DFT results

Compound  Symmetry  System  Method  Remark  Surface energy [J/m2]  measured
Pb6STe5  No. 164  (10-10)-oriented surface, 3.9 Å film  r²SCAN  -  0.42  -
K2PdS2  No. 36  (010)-oriented surface, 17.2 Å film  r²SCAN  -  0.58  -
Zr4Ta2C5  No. 12  (010)-oriented surface, 9.7 Å film  LDA  -  4.37  -
Cu2InSn  No. 59  (100)-oriented surface, 6.1 Å film  HSE  doubtful: it includes the strain energy of another functional's geometry  0.87  -
Zr2BN  Cmcm  (100) surface, 8.3 Å film  vdW-DF  doubtful: it includes the strain energy of another functional's geometry  2.62  -
TiCu3Al2  No. 194  (10-10)-oriented surface, 10.6 Å film  LDA  doubtful: it includes the strain energy of another functional's geometry  2.14  -
CaPd2Zn2  I4/mmm  (100) surface, 8.2 Å film  HSE  doubtful: it includes the strain energy of another functional's geometry  1.00  -
Hf2ZrTaSi2  No. 42  (110)-oriented surface, 8.9 Å film  MACE-MPA-0 (machine-learned potential)  -  1.98  -
IrSbS  No. 29  (100)-oriented surface, 12.1 Å film  PET-OMAD-S (machine-learned potential)  -  1.22  -
TiNi3Zn2  P4/mmm  (110) surface, 7.7 Å film  GAM  doubtful: it includes the strain energy of another functional's geometry  1.79  -
InP  P42/mnm  (100) surface, 7.2 Å film  HSE12s  doubtful: it includes the strain energy of another functional's geometry  0.46  InP (F-43m): surface energy 0.86 J/m² (single crystal, (110) face, indentation bend fracture)
IrCo3Ni2  P3m1  (11-20) surface, 7.7 Å film  PET-OMat-S (machine-learned potential)  -  2.44  -
SrMg2Au  No. 63  (110)-oriented surface, 12.3 Å film  HSE  doubtful: it includes the strain energy of another functional's geometry  0.78  -
MnFe2Ni  No. 166  (11-20)-oriented surface, 6.1 Å film  GGA-PBEsol  doubtful  3.04  -
ZrTaW2C4  No. 11  (100)-oriented surface, 11.9 Å film  r²SCAN  -  3.19  -
Na2TiTeO6  R-3  (11-20) surface, 5.4 Å film  LDA  doubtful: it includes the strain energy of another functional's geometry  1.08  -